Calculated properties

monoclinic ZrO2(11-1) on a B1 CdO(100) substrate was studied in r2SCAN+rVV10 with HSE06 band edges, where its VBO (ZrO2 relative to CdO) equals -0.358 eV and its CBO (ZrO2 relative to CdO) equals 3.97 eV. Within r2SCAN+rVV10 with HSE06 band edges, P3121 BaZnO2(01-12) on Pbca PdSe2(001) is found to have a VBO (BaZnO2 relative to PdSe2) of -1.99 eV. rhombohedral CaCN2(01-12) on a rhombohedral Bi2Se3(0001) substrate was studied in r2SCAN+rVV10 with HSE06 band edges, where its VBO (CaCN2 relative to Bi2Se3) equals 0.234 eV and its CBO (CaCN2 relative to Bi2Se3) equals 4.87 eV. an amorphous SiO2/HfO2 gate stack with 75% Mg–25% Ba oxide dipole layer was studied in r²SCAN (remark: a learned potential made the glass), where its ΔVth equals -0.705 V, its Δt (thickness added to the stack) equals 1.87 Å and its formation energy per cation from the crystalline oxide equals -0.422 eV. Within HSE06 with r2SCAN's spin-orbit shift, PtTeSe/Bi2Se3 bilayer is found to have a theoretical Eg(Bi2Se3) of 0.915 eV and a theoretical Eg(PtTeSe) of 1.13 eV. bilayer SiAs2 was studied in r2SCAN+rVV10, where its work of adhesion equals 0.295 J/m^2, its interfacial shear stiffness equals 14.1 GPa/nm and its gap between the layers' outermost nuclei equals 1.44 Å. rhombohedral B6As(01-12) on a tetragonal CuGaS2(101) substrate was studied in r2SCAN+rVV10 with HSE06 band edges, where its VBO (B6As relative to CuGaS2) equals -0.407 eV and its CBO (B6As relative to CuGaS2) equals 0.801 eV. Within r2SCAN+rVV10, cubic InSb(100)/cubic SnTe(100), coincidence cell 3 is found to have an interfacial work of separation of 0.690 J/m^2, a shortest film–substrate distance of 3.12 Å and an interface dipole potential step ΔV of -0.0580 eV. tetragonal Cu2ZnGeSe4(001) on a cubic BaSnO3(100) substrate was studied in r2SCAN+rVV10 with HSE06 band edges, where its VBO (Cu2ZnGeSe4 relative to BaSnO3) equals 1.29 eV and its CBO (Cu2ZnGeSe4 relative to BaSnO3) equals -0.498 eV. Within r2SCAN+rVV10 with HSE06 band edges, Im-3m Mo(111) on P63mc PbI2(0001) (remark: this method failed a lab check: a barrier's change between two metals on one substrate) is found to have an n-SBH of -0.510 eV and a p-SBH of 2.71 eV. Within r2SCAN+rVV10 with HSE06 band edges, cubic RuTe2(111) on a tetragonal CdAs2(100) substrate is found to have a VBO (RuTe2 relative to CdAs2) of -0.195 eV and a CBO (RuTe2 relative to CdAs2) of -0.404 eV. tetragonal BaO2(001)/cubic Si(110), coincidence cell 3 was studied in r2SCAN+rVV10, where its interfacial work of separation equals 3.03 J/m^2, its shortest film–substrate distance equals 1.57 Å and its interface dipole potential step ΔV equals -0.512 eV. Within r2SCAN+rVV10 with HSE06 band edges, cubic GaAs(110) on a hexagonal InGaO3(11-20) substrate is found to have a VBO (GaAs relative to InGaO3) of 2.83 eV and a CBO (GaAs relative to InGaO3) of 0.835 eV. Within r2SCAN with hybrid band edges, amorphous Nb0.7Zr0.3O2.35 on 4H-SiC (remark: a learned potential made the glass; this method failed a lab check: barrier for electrons) is found to have a conduction band offset (barrier for electrons) of -0.0810 eV. an InSb0.1875As0.8125/InAs heterostructure, (001) orientation, at the in-plane lattice constant of GaSb was studied in HSE06 with spin–orbit coupling, where its CBO (InAs relative to InSb0.1875As0.8125) equals -0.0589 eV, its VBO (InSb0.1875As0.8125 relative to InAs) equals 0.211 eV, its theoretical Eg(InAs0.8125Sb0.1875) equals 0.111 eV and its theoretical Eg(InAs) equals 0.263 eV. a BiScO3/Sr0.5Ca0.5Zr0.25Sn0.75O3 heterostructure, (001) orientation, at the in-plane lattice constant of KTaO3 was studied in a dielectric-dependent hybrid with spin–orbit coupling (remark: this method failed a lab check: barrier for electrons), where its CBO (Sr0.5Ca0.5Zr0.25Sn0.75O3 relative to BiScO3) equals 0.551 eV. TaN(10-10) (P-62m)/hexagonal Ru(10-10) was studied in r2SCAN+rVV10, where its interfacial work of separation equals 4.59 J/m^2 and its shortest film–substrate distance equals 2.14 Å. Within r²SCAN, the Ti3Mg/amorphous ZrO2 interface (remark: a learned potential made the glass; this method failed a lab check: effective work function on HfO₂) is found to have a gate electrode EWF of 3.61 eV. Within HSE06 with r2SCAN's spin-orbit shift, MgBr2/WS2 bilayer is found to have a theoretical Eg(WS2) of 2.04 eV and a theoretical Eg(MgBr2) of 5.90 eV. rhombohedral LiNbO3(11-20) on a monoclinic ZrO2(110) substrate was studied in r2SCAN+rVV10 with HSE06 band edges, where its VBO (LiNbO3 relative to ZrO2) equals -0.700 eV and its CBO (LiNbO3 relative to ZrO2) equals -0.866 eV. Within r2SCAN+rVV10 with HSE06 band edges, cubic BaZrO3(100) on a cubic PbS(100) substrate is found to have a VBO (BaZrO3 relative to PbS) of -2.33 eV and a CBO (BaZrO3 relative to PbS) of 1.90 eV. the IrSc/amorphous Al2O3 interface was studied in r²SCAN (remark: a learned potential made the glass), where its electrode work function (WF) after interface cleavage equals 3.00 eV and its unrelaxed W_sep equals 3.16 J/m^2. Within r2SCAN+rVV10, cubic NaF(100)/cubic AgSbF6(100) is found to have an interfacial work of separation of 0.411 J/m^2, a shortest film–substrate distance of 2.30 Å and an interface dipole potential step ΔV of -0.371 eV. Within r2SCAN+rVV10, tetragonal ScVO4(101)/cubic ZnS(110) is found to have an interfacial work of separation of 0.619 J/m^2, a shortest film–substrate distance of 2.08 Å and an interface dipole potential step ΔV of -0.938 eV.